[HSE06] α-Al2O3, silicon–hafnium defect pair (Si_Al–Hf_Al), charge +1, spin 1/2, about C3 symmetry, nucleus: Al with 6 O at 1.83 to 2.05 Å, 3.37 Å from the atom with the most spin, mean of 3 alike (remark: this charge is never the stable one; the isotropic part lacks core polarization): isotropic component of the aluminum-27 hyperfine interaction = 3.86 MHz, ²⁷Al anisotropic hyperfine constant b (A∥ = a + 2b) = 0.51 MHz
[PBEsol on HSE06 geometries] wurtzite AlN [P63mc], Be on Al's site next to Zn on Al's site, charge +1, spin 3/2, about Cs symmetry, nucleus: Al with 4 N at 1.87 to 1.92 Å, 3.79 Å from the atom with the most spin, mean of 2 alike (remark: a lower, rearranged state exists; a state with opposed spins is lower; the ground state is unsure; not a gapped ground state in this method; the isotropic part lacks core polarization): isotropic component of the aluminum-27 hyperfine interaction = -6.56 MHz, ²⁷Al anisotropic hyperfine constant b (A∥ = a + 2b) = 0.30 MHz